Calculated properties

AlAu₂GaY (P4/nmm) by DFT (r2SCAN) → cell volume per atom 19.5 Å³/atom
ordered Sc₀.₂Al₀.₈N (Immm), (001) plane strained biaxially by -2.4% by MACE-MPA-0 (machine-learned potential) → cell volume per atom 8.8 Å³/atom